Calculated properties

formula, space group, functional, result
Sc2PdPtGa4, Amm2, r2SCAN, average Bader volume of Sc 11.5 Å^3; average Bader volume of Pd 21.2 Å^3; average Bader volume of Pt 24.3 Å^3; average Bader volume of Ga 16.5 Å^3
C10H8Br2CuI2N2, "C2/c, no. 15", r²SCAN+rVV10, average Bader volume of N 11.7 Å^3; average Bader volume of H 6.5 Å^3; average Bader volume of Cu 12.6 Å^3; average Bader volume of C 10.8 Å^3; average Bader volume of I 46.2 Å^3; average Bader volume of Br 36.9 Å^3
Cu3SeS, "Ama2, no. 40", r2SCAN, average Bader volume of Cu 15.8 Å^3; average Bader volume of Se 26.3 Å^3; average Bader volume of S 24.0 Å^3
TiK4O4, "P-1, no. 2", r2SCAN, average Bader volume of K 20.3 Å^3; average Bader volume of Ti 8.6 Å^3; average Bader volume of O 19.5 Å^3
C6H6ClO2PSn, "P-1, no. 2", r²SCAN+rVV10, average Bader volume of Sn 25.4 Å^3; average Bader volume of H 7.2 Å^3; average Bader volume of C 11.4 Å^3; average Bader volume of P 4.4 Å^3; average Bader volume of O 16.2 Å^3; average Bader volume of Cl 31.2 Å^3
Zn4CrHf, "F-43m, no. 216", r2SCAN, average Bader volume of Hf 15.6 Å^3; average Bader volume of Cr 14.8 Å^3; average Bader volume of Zn 14.8 Å^3
NiRbCsH6, "P3m1, no. 156", r²SCAN+rVV10, average Bader volume of Cs 36.9 Å^3; average Bader volume of Rb 28.2 Å^3; average Bader volume of Ni 11.9 Å^3; average Bader volume of H 10.4 Å^3
Cu3Na2CsAs2, "R-3m, no. 166", r2SCAN, average Bader volume of Cs 40.8 Å^3; average Bader volume of Na 10.6 Å^3; average Bader volume of Cu 18.4 Å^3; average Bader volume of As 38.1 Å^3
RbLuMgS3, Cmcm, r²SCAN+rVV10, average Bader volume of Rb 28.2 Å^3; average Bader volume of Lu 13.9 Å^3; average Bader volume of Mg 5.8 Å^3; average Bader volume of S 35.1 Å^3
SnY6Te3Se2, "C2/m, no. 12", r²SCAN+rVV10, average Bader volume of Y 16.9 Å^3; average Bader volume of Sn 40.5 Å^3; average Bader volume of Te 40.5 Å^3; average Bader volume of Se 32.7 Å^3
type-I clathrate Au3Ba4Si20, -, r2SCAN, average Bader volume of Ba 25.8 Å^3; average Bader volume of Au 27.3 Å^3; average Bader volume of Si 19.3 Å^3
MgPd3As2, C2/m, r2SCAN, average Bader volume of Mg 6.9 Å^3; average Bader volume of Pd 18.8 Å^3; average Bader volume of As 19.8 Å^3
LaCuAl4Ge2, R-3m, r2SCAN, average Bader volume of La 23.2 Å^3; average Bader volume of Cu 29.6 Å^3; average Bader volume of Al 9.5 Å^3; average Bader volume of Ge 33.7 Å^3
BiTb3Li4S8, "R-3m, no. 166", r2SCAN, average Bader volume of Li 4.0 Å^3; average Bader volume of Tb 15.8 Å^3; average Bader volume of Bi 20.6 Å^3; average Bader volume of S 31.2 Å^3
ScMgSe2, "P-3m1, no. 164", r2SCAN, average Bader volume of Mg 6.0 Å^3; average Bader volume of Sc 11.6 Å^3; average Bader volume of Se 32.0 Å^3
In4HgBr4, "C2/m, no. 12", r²SCAN+rVV10, average Bader volume of Hg 36.6 Å^3; average Bader volume of In 28.7 Å^3; average Bader volume of Br 37.8 Å^3